Crystal; System; Functional; Remark; net growth per cycle (GPC) of Ir at 400 °C [atoms/nm²]
thermal ALD of Ir on Ir(100) from Ir(CH2CHCH2)(CO)3, then O2; doses: 10 Pa for 2 s then 100 Pa for 10 s, with 5 s purges; a mean-field microkinetic model on rev-vdW-DF2 (worse than guessing on published processes); "this model missed its lab check; the precursor already loosens a ligand as it lands; the model has no sink for the precursor's carbon, so any that stays limits growth; by-products leave only because the model's crowding weakens their binding; unlimited, CVD-like growth from an endless supply of gas, with solid C favoured; the outcome rests on a by-product's vapour pressure, which is very unsure"; 69